First-principles data

With PBEsol + Boltzmann transport with a constant relaxation time, we obtain for orthorhombic potassium carbide KC8 [#70] (crystal structure from r²SCAN, cell edges a, b, c in order of increasing length) (remark: the same calculation in r2SCAN missed its lab check on Hall coefficients for a constant mean free path; a component's sign depends on the scattering that is assumed; so anisotropic that a polycrystal's value can lie far from the mean) an ordinary weak-field Hall coefficient at 295 K (negative if electron-like) (field along a) of -6.04 ×10⁻¹⁰ m³/C, an ordinary weak-field Hall coefficient at 295 K (negative if electron-like) (field along b) of 1.67 ×10⁻¹⁰ m³/C, an ordinary weak-field Hall coefficient at 295 K (negative if electron-like) (field along c) of 2.03 ×10⁻¹⁰ m³/C and an ordinary weak-field Hall coefficient at 295 K (negative if electron-like) (averaged over directions) of -0.782 ×10⁻¹⁰ m³/C. With PBEsol + Boltzmann transport with a constant relaxation time, we obtain for anti-Th3P4-type La4Sb3 (after r2SCAN structural relaxation) (remark: the same calculation in r2SCAN missed its lab check on Hall coefficients for a constant mean free path; without dispersion, so weakly bound layers or chains may lie too far apart; the mean Hall coefficient's sign depends on the scattering that is assumed) an ordinary weak-field Hall coefficient at 295 K (negative if electron-like) of 0.302 ×10⁻¹⁰ m³/C. With LAK + Boltzmann transport with a constant mean free path, we obtain for ullmannite-type NiSbSe (after r2SCAN structural relaxation) (remark: the same calculation in r2SCAN missed its lab check; the mean Hall coefficient's sign depends on the scattering that is assumed) an ordinary weak-field Hall coefficient at 295 K (negative if electron-like) of 3.61 ×10⁻¹⁰ m³/C. Calculations on Heusler Ni2ZrGa [Fm-3m] (r2SCAN structure) with HSE06 + Boltzmann transport with a constant relaxation time (remark: the same calculation in r2SCAN missed its lab check on Hall coefficients for a constant mean free path; the lattice has imaginary phonons at 295 K in one or more functionals; the mean Hall coefficient's sign depends on the scattering that is assumed) yield an ordinary weak-field Hall coefficient at 295 K (negative if electron-like) of 0.706 ×10⁻¹⁰ m³/C. With HSE06 + Boltzmann transport with a constant relaxation time, we obtain for hexagonal tin niobium sulfide SnNb3S6 [#193] (after r2SCAN structural relaxation) (remark: the same calculation in r2SCAN missed its lab check on Hall coefficients for a constant mean free path; so anisotropic that a polycrystal's value can lie far from the mean; numerically unsure, as it hardly conducts in one direction) an ordinary weak-field Hall coefficient at 295 K (negative if electron-like) (field along a) of 5.41 ×10⁻¹⁰ m³/C, an ordinary weak-field Hall coefficient at 295 K (negative if electron-like) (field along c) of 14.1 ×10⁻¹⁰ m³/C and an ordinary weak-field Hall coefficient at 295 K (negative if electron-like) (averaged over directions) of 8.31 ×10⁻¹⁰ m³/C. With HSE06 + Boltzmann transport with a constant mean free path, we obtain for YPdZn [Pnma] (r2SCAN structure, axes b < a < c) (remark: the same calculation in r2SCAN missed its lab check; so anisotropic that a polycrystal's value can lie far from the mean) an ordinary weak-field Hall coefficient at 295 K (negative if electron-like) (field along a) of 2.03 ×10⁻¹⁰ m³/C, an ordinary weak-field Hall coefficient at 295 K (negative if electron-like) (field along b) of 2.01 ×10⁻¹⁰ m³/C, an ordinary weak-field Hall coefficient at 295 K (negative if electron-like) (field along c) of 2.59 ×10⁻¹⁰ m³/C and an ordinary weak-field Hall coefficient at 295 K (negative if electron-like) (averaged over directions) of 2.21 ×10⁻¹⁰ m³/C. Calculations on L12 YPt3 (after r2SCAN structural relaxation) with HSE06 + Boltzmann transport with a constant relaxation time (remark: the same calculation in r2SCAN missed its lab check on Hall coefficients for a constant mean free path) yield an ordinary weak-field Hall coefficient at 295 K (negative if electron-like) of 2.03 ×10⁻¹⁰ m³/C. With PBEsol + Boltzmann transport with a constant relaxation time, we obtain for orthorhombic Ca3Au intermetallic [#62] (r²SCAN geometry, c < a < b setting) (remark: the same calculation in r2SCAN missed its lab check on Hall coefficients for a constant mean free path; a component's sign depends on the scattering that is assumed) an ordinary weak-field Hall coefficient at 295 K (negative if electron-like) (field along a) of 5.49 ×10⁻¹⁰ m³/C, an ordinary weak-field Hall coefficient at 295 K (negative if electron-like) (field along b) of 2.62 ×10⁻¹⁰ m³/C, an ordinary weak-field Hall coefficient at 295 K (negative if electron-like) (field along c) of 6.90 ×10⁻¹⁰ m³/C and an ordinary weak-field Hall coefficient at 295 K (negative if electron-like) (averaged over directions) of 5.00 ×10⁻¹⁰ m³/C. Calculations on cubic Li2MgTl intermetallic [#225] (after r2SCAN structural relaxation) with HSE06 + Boltzmann transport with a constant mean free path (remark: the same calculation in r2SCAN missed its lab check) yield an ordinary weak-field Hall coefficient at 295 K (negative if electron-like) of 0.823 ×10⁻¹⁰ m³/C. Calculations on MgRuSn4 [I4/mcm] (r2SCAN structure) with r²SCAN + spin-orbit coupling + Boltzmann transport with a constant relaxation time (remark: the same calculation in r2SCAN missed its lab check on Hall coefficients for a constant mean free path; the mean Hall coefficient's sign depends on the scattering that is assumed; so anisotropic that a polycrystal's value can lie far from the mean) yield an ordinary weak-field Hall coefficient at 295 K (negative if electron-like) (field along a) of 11.7 ×10⁻¹⁰ m³/C, an ordinary weak-field Hall coefficient at 295 K (negative if electron-like) (field along c) of 13.1 ×10⁻¹⁰ m³/C and an ordinary weak-field Hall coefficient at 295 K (negative if electron-like) (averaged over directions) of 12.2 ×10⁻¹⁰ m³/C. Calculations on trigonal Li13Sn5 intermetallic [#164] (after r2SCAN structural relaxation) with PBEsol + Boltzmann transport with a constant relaxation time (remark: the same calculation in r2SCAN missed its lab check on Hall coefficients for a constant mean free path; so anisotropic that a polycrystal's value can lie far from the mean) yield an ordinary weak-field Hall coefficient at 295 K (negative if electron-like) (field along a) of 3.92 ×10⁻¹⁰ m³/C, an ordinary weak-field Hall coefficient at 295 K (negative if electron-like) (field along c) of 2.65 ×10⁻¹⁰ m³/C and an ordinary weak-field Hall coefficient at 295 K (negative if electron-like) (averaged over directions) of 3.50 ×10⁻¹⁰ m³/C. With HSE06 + Boltzmann transport with a constant mean free path, we obtain for orthorhombic yttrium cobalt silicide YCoSi2 [#63] (r²SCAN geometry, c < a < b setting) (remark: the same calculation in r2SCAN missed its lab check; so anisotropic that a polycrystal's value can lie far from the mean) an ordinary weak-field Hall coefficient at 295 K (negative if electron-like) (field along a) of 1.63 ×10⁻¹⁰ m³/C, an ordinary weak-field Hall coefficient at 295 K (negative if electron-like) (field along b) of 0.851 ×10⁻¹⁰ m³/C, an ordinary weak-field Hall coefficient at 295 K (negative if electron-like) (field along c) of 1.70 ×10⁻¹⁰ m³/C and an ordinary weak-field Hall coefficient at 295 K (negative if electron-like) (averaged over directions) of 1.39 ×10⁻¹⁰ m³/C. Calculations on half-Heusler MgNiSb [#216] (after r2SCAN structural relaxation) with r²SCAN + spin-orbit coupling + Boltzmann transport with a constant relaxation time (remark: the same calculation in r2SCAN missed its lab check on Hall coefficients for a constant mean free path) yield an ordinary weak-field Hall coefficient at 295 K (negative if electron-like) of 1.76 ×10⁻¹⁰ m³/C. Calculations on tetragonal La2MgCu2 intermetallic [#127] (after r2SCAN structural relaxation) with LAK + Boltzmann transport with a constant mean free path (remark: the same calculation in r2SCAN missed its lab check) yield an ordinary weak-field Hall coefficient at 295 K (negative if electron-like) (field along a) of -0.498 ×10⁻¹⁰ m³/C, an ordinary weak-field Hall coefficient at 295 K (negative if electron-like) (field along c) of -3.39 ×10⁻¹⁰ m³/C and an ordinary weak-field Hall coefficient at 295 K (negative if electron-like) (averaged over directions) of -1.46 ×10⁻¹⁰ m³/C. With HSE06 + Boltzmann transport with a constant mean free path, we obtain for cubic strontium palladium silicide SrPdSi [#198] (after r2SCAN structural relaxation) (remark: the same calculation in r2SCAN missed its lab check) an ordinary weak-field Hall coefficient at 295 K (negative if electron-like) of 11.7 ×10⁻¹⁰ m³/C. Calculations on hexagonal calcium zinc silicide CaZnSi [#194] (after r2SCAN structural relaxation) with PBEsol + Boltzmann transport with a constant relaxation time (remark: the same calculation in r2SCAN missed its lab check on Hall coefficients for a constant mean free path; the mean Hall coefficient's sign depends on the scattering that is assumed) yield an ordinary weak-field Hall coefficient at 295 K (negative if electron-like) (field along a) of 6.74 ×10⁻¹⁰ m³/C, an ordinary weak-field Hall coefficient at 295 K (negative if electron-like) (field along c) of 97.0 ×10⁻¹⁰ m³/C and an ordinary weak-field Hall coefficient at 295 K (negative if electron-like) (averaged over directions) of 36.8 ×10⁻¹⁰ m³/C.